SnSbAsO6 (space group P312)
functional: HISS
lowest zone-centre optic mode frequency (negative when imaginary): 27.04 cm-1

lutetium osmium aluminum boride LuOs2Al2B (space group #123)
functional: PET-OMat-S (machine-learned potential)
lowest zone-centre optic mode frequency (negative when imaginary): 41.73 cm-1

strontium calcium bismuth oxide SrCaBi4O8 (space group #8), (100) in-plane biaxial strain of +2.4%, no out-of-plane cell relaxation
functional: rVV10
lowest zone-centre optic mode frequency (negative when imaginary): 29.47 cm-1

Pt2SSe3 (space group Cm), at 4 GPa
functional: r2SCAN+D3(BJ)
lowest zone-centre optic mode frequency (negative when imaginary): 97.84 cm-1

rhenium nitride tetrachloride (space group #79), at 4 GPa
functional: rVV10
lowest zone-centre optic mode frequency (negative when imaginary): 133.7 cm-1

rutile (titania), +1.8% [110]/[001] shear strain
functional: r²SCAN
remark: doubtful: two programs disagree under PBEsol
lowest zone-centre optic mode frequency (negative when imaginary): 49.15 cm-1

Ba2Ag2SeTeF2 (space group #99), (100) in-plane biaxial strain of +3%, no out-of-plane cell relaxation
functional: r²SCAN
lowest zone-centre optic mode frequency (negative when imaginary): 28.15 cm-1

Ta4Mo3 (space group P6/mmm)
functional: AM05
lowest zone-centre optic mode frequency (negative when imaginary): 95.76 cm-1

cubic titanium trialuminide, uniaxially strained by +1% along [110], zero transverse strain
functional: PET-OMAD-S (machine-learned potential)
lowest zone-centre optic mode frequency (negative when imaginary): 246.1 cm-1

Nb-Mn compound Nb4Mn (space group #87), under biaxial strain of +3% in the (001) plane
functional: PET-MAD-S 1.6 (machine-learned potential)
lowest zone-centre optic mode frequency (negative when imaginary): 131.2 cm-1

Hg7Se5Te2 (space group #160)
functional: PET-OMat-S+D3(BJ) (machine-learned potential)
lowest zone-centre optic mode frequency (negative when imaginary): 11.93 cm-1

silver zinc gallium selenide AgZn2GaSe4 (space group #121), +2.4% uniaxial strain parallel to [110]
functional: Hartree-Fock
lowest zone-centre optic mode frequency (negative when imaginary): 55.99 cm-1